First-principles data

formula; functional; remark; 0 K thermochemical threshold energy [eV]
gas-phase dissociative ionization e⁻ + MoO2(OMe) → MoO2 + OCH3⁺ (rearranged) + 2 e⁻; PBE0-D3(BJ)//ωB97X-D3(BJ); not checked against measurements; 11.65
gas-phase ion-pair formation e⁻ + Zr(allyl)Cl3 → Zr(allyl)Cl2⁺ + Cl⁻ + e⁻; B2GP-PLYP-D3(BJ)//ωB97X-D3(BJ); not checked against measurements; 7.85